DFT results

[HSE06] NpSc2O6 (space group No. 136): computed band gap = 3.7 eV
[r2SCAN] AuMg3Sr (space group No. 11): interband ε2 (3 eV) = 5.1, interband ε2 (5 eV) = 2.0
[r2SCAN] Zr2Ga3Al3 (space group Pmmm): nearest neighbours (Ga–Al) = 2.83 Å, nearest neighbours (Zr–Ga) = 2.85 Å, nearest neighbours (Zr–Al) = 2.87 Å
[r2SCAN] Sn2Ni2ZrSc (space group No. 160): electrons per atom (filled shells, Sc 3d) = 1.8, band centre from the Fermi level (filled shells, Sc 3d) = -1.56 eV, electrons per atom (filled shells, Zr 4d) = 3.0, band centre from the Fermi level (filled shells, Zr 4d) = -1.79 eV, electrons per atom (filled shells, Ni 3d) = 8.9, band centre from the Fermi level (filled shells, Ni 3d) = -1.67 eV
[r2SCAN] Ru5Nb6Ta (space group No. 65): volume = 16 Å³/atom
[r2SCAN] IrNi2Fe2 (space group No. 12): bulk modulus = 216 GPa
[r2SCAN+U] YFe2CmO6 (space group No. 26): energy above hull = 3 meV/atom, density = 7.80 g/cm³, net moment = 0.00 μB per formula unit, formation energy with spin-orbit coupling = -2.784 eV/atom
[r2SCAN] InSc2CuS4 (space group No. 63): field gradient Vzz (Cu) = -2.11 ×10²¹ V/m², field gradient's asymmetry (Cu) = 0.90, quadrupole coupling size (Cu) = 11.2 MHz, highest NQR line (Cu) = 6.33 MHz, field gradient Vzz (Sc) = 0.62 ×10²¹ V/m², field gradient's asymmetry (Sc) = 0.67
[r2SCAN] Zn8Ag4Ca (space group No. 139) (remark: metallic, and in good metals electrons carry most of the heat): bulk over shear modulus = 3.53, longitudinal sound speed = 3.90 km/s, transverse sound speed = 1.77 km/s, mean sound speed = 2.00 km/s, Debye temperature = 232 K, minimum lattice thermal conductivity = 0.63 W/(m K)
[r2SCAN+rVV10] BiIn2 (space group No. 63): plasma frequency = 7.03 eV, rms Fermi velocity = 10.7 ×10⁵ m/s, resistivity times mean free path = 11.5 ×10⁻¹⁶ Ω m², lowest plasma frequency = 6.60 eV, highest plasma frequency = 7.77 eV, resistivity times mean free path along best axis = 9.67 ×10⁻¹⁶ Ω m²
[HSE06] Bi3Y4Sb (space group No. 13): computed band gap = 0.0 eV
[r2SCAN] Ag2Pd2La7 (space group No. 44): mean Bader charge (La) = 0.96 e, mean Bader charge (Pd) = -1.88 e, mean Bader charge (Ag) = -1.49 e
[r2SCAN+U] VBaF5 (space group No. 19): electrons per atom (filled shells, Ba 5p) = 6.0, band centre from the valence band top (filled shells, Ba 5p) = -11.55 eV, electrons per atom (filled shells, V 3d) = 2.9, band centre from the valence band top (filled shells, V 3d) = -2.35 eV, electrons per atom (filled shells, F 2p) = 5.7, band centre from the valence band top (filled shells, F 2p) = -4.64 eV
[r2SCAN] Al6Pd5Ir (space group No. 71): reflectance (450 nm) = 26 %, reflectance (550 nm) = 49 %, reflectance (633 nm) = 74 %, reflectance (650 nm) = 78 %
[r2SCAN+rVV10] PaS2I (space group No. 59): electrons per atom (filled shells, Pa 6d) = 2.7, electrons per atom (filled shells, Pa 5f) = 1.7, band centre from the valence band top (filled shells, Pa 5f) = -1.77 eV, electrons per atom (filled shells, S 3p) = 4.3, band centre from the valence band top (filled shells, S 3p) = -2.81 eV, electrons per atom (filled shells, I 5p) = 5.0
[r2SCAN] Sc4BiPTe2 (space group P2/m): colour CIELAB (L*) = 65, colour CIELAB (a*) = 2, colour CIELAB (b*) = -2, colour CIELAB (C*) = 3
[r2SCAN] Sc2Y5La4 (space group No. 12): elastic constant (C44) = 24.8 GPa, elastic constant (C55) = 13.5 GPa, elastic constant (C66) = 16.2 GPa, elastic constant (C15) = -4.8 GPa, elastic constant (C25) = -5.2 GPa, elastic constant (C35) = 12.8 GPa
[r2SCAN] AlAu2Mg3Ca2 (space group No. 8): states at Fermi level with spin-orbit coupling = 0.48 per eV per atom
[r2SCAN] La5Co2In (space group Immm): net magnetic moment = 0.0 μB/atom
[r2SCAN] Na2In2B2P4O18H2 (space group No. 14): nearest neighbours (H–O) = 0.97 Å, nearest neighbours (B–O) = 1.46 Å, nearest neighbours (P–O) = 1.50 Å, nearest neighbours (In–O) = 2.13 Å, nearest neighbours (Na–O) = 2.36 Å
[r2SCAN] Al5IrMg (space group No. 123), 193Ir Mössbauer spectrum: isomer shift against Ir metal (Ir) = 0.90 mm/s
[r2SCAN] MgCoGa4 (space group Pmma): colour CIELAB (L*) = 82, colour CIELAB (a*) = -1, colour CIELAB (b*) = 1, colour CIELAB (C*) = 1
[r2SCAN] RuY3Ca (space group No. 12): plasma frequency = 1.72 eV, rms Fermi velocity = 2.24 ×10⁵ m/s, resistivity times mean free path = 40.3 ×10⁻¹⁶ Ω m², lowest plasma frequency = 1.40 eV, highest plasma frequency = 2.03 eV, resistivity times mean free path along best axis = 29.5 ×10⁻¹⁶ Ω m²
[r2SCAN] BaPt3P2 (space group C2/m): formation energy = -0.9 eV/atom